Simulation summary

trigonal Fe₂AlO₆ (P321)
functional: r²SCAN
remark: the magnetic order is undecided
net magnetic moment: 0.1 μB per atom

tetragonal TaRh (P4/mmm), (201) face
functional: GGA-PBEsol
work function: 4.6 eV

hexagonal Y₇Pt₃ (P6₃mc), (101̄0) face
functional: r²SCAN
work function: 2.9 eV

CuNiSbS3 (P212121), (100) surface, no spin
functional: r²SCAN
surface energy: 0.4 J/m²